crystal & case & functional & remark & result \\
\hline
gaseous MoEtCl & name: chloro(ethyl)molybdenum & binary-encounter-Bethe (BEB) theory on G0W0 levels//ωB97X-D3(BJ) & not checked against measurements & maximum total electron ionization cross section σ$_{max}$ 16.3 Å²; peak position of the electron-impact ionization cross section 66 eV \\
oxidation of the Si–Si bond in the silicon cluster model Si(SiH$_3$)(OH)$_2$-SiH$_3$ by ClO⁻ in aqueous solution & 3 additional explicit water molecules, 1 M etchant, single-step oxidation & LC-ωPBE-D3(BJ)/SMD//B3LYP-D4 & this method missed its lab check; only the oxidant's O transfer was searched, and its Cl transfer may be much faster & Gibbs energy of activation at 25 °C taken as the largest increase from the reactants or any preceding minimum 48.2 kJ mol⁻¹; log10(k$_{Eyring}$/s⁻¹) per bond at 25 °C with 1 mol/L etchant 4.4 \\
3C-SiC & substitutional Co impurity at the C site (CoC), off-site Co (Co_i-vacancy-like), q = +2, spin moment 1 μ$_B$ per defect, n$_{def}$ = 1×10²⁰ cm⁻³, carrier scattering not included & PBEsol (partly with r2SCAN force constants) + T-matrix and Boltzmann transport & the same calculation in r2SCAN missed its lab check on dopants that give free carriers; leaves out scattering by the defect's spin or reorientation; may not be converged in the phonon mesh; from a small supercell, whose images affect the defect strongly; the force constants are rough; sensitive to a small gap between the defect's levels & κ$_{lat}$ at 300 K with the defects modeled as pure mass disorder 249 W/(m·K) \\
RuCl2(CO)3 adsorbed on Ru/Si-terminated CsCl-type RuSi(110) precovered with 14.4 Si per nm² & slab cell with a surface area of 0.97 nm² & rev-vdW-DF2 & the surface itself rearranges & net charge of the adsorbed species by Bader analysis -0.72 e; work function change upon adsorption, ΔΦ 0.70 eV; upper end of the adsorbate's harmonic vibrational spectrum 2075 cm-1 \\